DFT results

Al3GaSe2S2 (Cm) was studied in HSE06+D3, where its calculated electronic band gap equals 2.26 eV.
Nb₂Ni₂GeSi (010) (Pmc2₁, #26) (7.1-Å-thick slab) was studied in HSE12, where its calculated electronic band gap equals 0.00 eV.
Within r2SCAN meta-GGA, TaTiNb4Ge4 (P4/m) is found to have a calculated electronic band gap of 0.00 eV.
SrAu₂SiSe₄ (010) (I222, #23) (15.4-Å-thick slab) was studied in HSE06 hybrid DFT, where its calculated electronic band gap equals 2.13 eV.
Within HISS, the (110) surface of Ca3Y (P4/nmm) (8.0 Å film) is found to have a calculated electronic band gap of 0.00 eV.
Within PBEsol+DMFT, the Mn-Ag-Al compound Mn₂AgAl₃ (P4/mmm, #123) is found to have a calculated electronic band gap of 0.00 eV.
The (110) surface plane of Sc-Zr-Zn compound Sc₂ZrZn (P4/mmm, #123) (6.8-Å-thick slab) was studied in HSE06 hybrid DFT, where its calculated electronic band gap equals 0.00 eV.
Within HSE03, the (101̄0) surface plane of Co-Ga-Al compound CoGa₂Al₆ (P6̄2m, #189) (17.8-Å-thick slab) is found to have a calculated electronic band gap of 0.00 eV.
Within r2SCAN meta-GGA, the (101) surface of Zr5Mo (P4/mmm) (12.7 Å film) is found to have a calculated electronic band gap of 0.00 eV.
The (112̄0) surface plane of Ir-Pt compound Ir₃Pt (R3̄m, #166) (4.1-Å-thick slab) was studied in HSE03, where its calculated electronic band gap equals 0.00 eV.
The (110) surface plane of Mo-Cu compound MoCu₅ (P4/mmm, #123) (9.0-Å-thick slab) was studied in HSE06 hybrid DFT, where its calculated electronic band gap equals 0.00 eV.
Within HSE06 hybrid DFT, the (101̄0) surface plane of Ni-In-Ga compound Ni₂InGa₂ (P3̄m1, #164) (11.0-Å-thick slab) is found to have a calculated electronic band gap of 0.00 eV.
Hf3AuN (Pm-3m) was studied in vdW-DF-C09, where its calculated electronic band gap equals 0.00 eV.
Within HSE03, the (110) surface plane of Hf-Zn compound Hf₅Zn (P4/mmm, #123) (4.4-Å-thick slab) is found to have a calculated electronic band gap of 0.00 eV.
The (110) surface plane of BeCdSe₂ (beryllium cadmium selenide) (I4̄2d, #122) (4.0-Å-thick slab) was studied in HLE16, where its calculated electronic band gap equals 3.43 eV.
the Co-Ni-Au-Sn compound CoNiAu₂Sn₈ (I4/mmm, #139) was studied in HSE06 hybrid DFT, where its calculated electronic band gap equals 0.00 eV.
Within WC, the Ta-Nb compound Ta₂Nb (P3̄m1, #164) is found to have a calculated electronic band gap of 0.00 eV.
The (100) surface plane of Y-Sc-Ga compound YScGa (Pnma, #62) (7.6-Å-thick slab) was studied in HSE06 hybrid DFT (remark: doubtful: the gap is so narrow that the bands may be crossed or inverted), where its calculated electronic band gap equals 0.09 eV.
Within SG4, the (101̄0) surface plane of Sr-Ni compound Sr₂Ni₃ (P3̄m1, #164) (14.0-Å-thick slab) is found to have a calculated electronic band gap of 0.00 eV.
Within HISS, the (100) surface plane of RbAuSe (rubidium gold selenide) (Cmcm, #63) (6.8-Å-thick slab) is found to have a calculated electronic band gap of 2.95 eV.
Within HISS, the (010) surface plane of Pb₃CdSnTe₅ (lead cadmium tin telluride) (Cm, #8) (9.0-Å-thick slab) is found to have a calculated electronic band gap of 1.51 eV.
NiOsAl₄B₄ (nickel osmium aluminum boride) (P4/m, #83) was studied in vdW-DF-cx, where its calculated electronic band gap equals 0.00 eV.
Pd4Au2Cu5 (C2/m) was studied in HSE06 hybrid DFT, where its calculated electronic band gap equals 0.00 eV.
Sr₃Bi₂O (strontium bismuth oxide) (Cmcm, #63) was studied in r2SCAN meta-GGA, where its calculated electronic band gap equals 0.00 eV.
The (010) surface plane of HfTiSi (hafnium titanium silicide) (Pnma, #62) (5.5-Å-thick slab) was studied in r2SCAN+SOC, where its calculated electronic band gap equals 0.00 eV.
ScSbS₂ (C2/c, #15) was studied in vdW-DF-C09, where its calculated electronic band gap equals 0.00 eV.
Within HSE06 hybrid DFT, Cd₃Hg₂S₃Se₂ (100) (C2, #5) (14.1-Å-thick slab) is found to have a calculated electronic band gap of 1.65 eV.
Within HSE06+D3(BJ), a freestanding sheet of HfTeSe₄ (P2/m, #10) (4-layer-thick film) is found to have a calculated electronic band gap of 1.30 eV.
Y₆N₅F (010) (C2/m, #12) (5.2-Å-thick slab) was studied in HSE06 hybrid DFT, where its calculated electronic band gap equals 0.00 eV.
The (100) surface plane of Ru-Co compound Ru₂Co₃ (C2/m, #12) (10.9-Å-thick slab) was studied in HSE06 hybrid DFT, where its calculated electronic band gap equals 0.00 eV.
Within HSE06 hybrid DFT, the (100) surface plane of Co-Pt-Ni-Al compound Co₂PtNi₃Al₆ (P2/m, #10) (6.1-Å-thick slab) is found to have a calculated electronic band gap of 0.00 eV.
Within HSE06 hybrid DFT, the (100) surface plane of Ag-Al compound Ag₄Al₃ (C2/m, #12) (11.0-Å-thick slab) is found to have a calculated electronic band gap of 0.00 eV.